Crystal & Space group & System & Functional & Result \\
\hline
(0001)-oriented Nb$_{3}$Ta$_{4}$ surface & R$\bar{3}$m & 13.2 Å film & PBEsol & surface energy 2.91 J/m² \\
CoPSe & P21/c & - & PBEsol & bulk modulus 154 GPa \\